Compound, Case, Functional, Remark, "E_b,F (positive if bound) w.r.t. interstitial F 4.7 Å into amorphous Si₃N₄ at E_F = E_V(GaN) [eV]"
"N dangling-bond site backed by two Si with F added, close to the Si₃N₄/polar-GaN interfaces", "amorphous Si₃N₄ on GaN(0001) (Ga face), interface no. 1, 2.7 Å from the interface into the Si₃N₄", DFT-r2SCAN, "one site in one model; the carrier is trapped on other atoms nearby; the site was built around H, so may be tight; a lower structure may be missing; not checked against measurements", -0.01